Q: What does r2SCAN give for TiCa6O8 (Fm-3m)?
A: The specific heat at constant volume at 298 K is 0.728 J/g·K.

Task: estimate the r2SCAN result for HgRb2S2 (Pbcm).
Answer: average high-frequency dielectric constant ε∞ 3.50, orientationally averaged static dielectric constant ε(0) 7.3, mean polar phonon frequency 17 meV and mean phonon energy 15 meV

Q: What does r²SCAN+rVV10 and r²SCAN give for carbonyl sulfide (R3m) (remark: signs depend on the cell's orientation)?
A: The e15 coefficient is 0.01 C m⁻², the e22 coefficient is 0.03 C m⁻², the e31 coefficient is 0.03 C m⁻² and the e33 coefficient is 0.27 C m⁻².

Task: estimate the r²SCAN and HSE06 result for MoGaSbO6 (P42nm).
Answer: highest electromechanical coupling k² in the thickness-shear mode 0.0 %, maximum e31,f 0.03 C m⁻² and maximum energy harvesting figure of merit 0.01 GPa

Q: What does r²SCAN+rVV10 give for MgCaSrAsP (Cmc21) (T/K = 300)?
A: The Λ_median of heat-carrying phonons is 34 nm, the median group speed of heat-conducting phonon modes is 2.7 km s⁻¹ and the median τ of heat-carrying phonons is 12 ps.

Q: What does r2SCAN give for ULiN2 (I41/amd) (T/K = 600)?
A: The Λ_median of heat-carrying phonons is 40 nm, the median group speed of heat-conducting phonon modes is 2.7 km s⁻¹ and the median τ of heat-carrying phonons is 11 ps.

Q: What does r2SCAN give for P2Se2O9 (Cc)?
A: The largest linear electro-optic coefficient is 14.1 pm/V, the maximum electro-optic figure of merit n³r is 111 pm/V and the maximum electro-optic figure of merit n³r/ε (ε along the field) is 3.35 pm/V.

Q: What does r2SCAN give for CuCr2S4 (Fd-3m)?
A: The heat of formation is -0.89 eV per atom.

Q: What does r2SCAN give for Ti3Ca2O8 (C2/m) (T/K = 300)?
A: The lattice thermal conductivity κL of an individual 100 nm crystallite along the a axis is 2.1 W/(m K), the κL along b in a single 100 nm grain is 2.6 W/(m K) and the intragrain lattice thermal conductivity along c for a grain size of 100 nm is 2.9 W/(m K).

Task: estimate the r²SCAN+rVV10 and r²SCAN result for CrHgPb2O6 (P-1).
Answer: Fröhlich polaron coupling constant for holes 4.64, hole polaron stabilization energy 166 meV and average LO phonon energy 33 meV

Q: What does HSE06 + spin-orbit coupling give for CdSiAsP (I212121)?
A: The intrinsic carrier concentration at 900 K is 5.3e+14 per cm³.

Task: estimate the r²SCAN+U and HSE06 result for monoclinic trirutile Ta2CrO6.
Answer: high-frequency dielectric constant 5.63, ionic part of the relative permittivity 25.6, optical refractive index 2.37, linear birefringence 0.043, reflectance R (hν < Eg) 0.166 and αe 15.1 Å³ per formula unit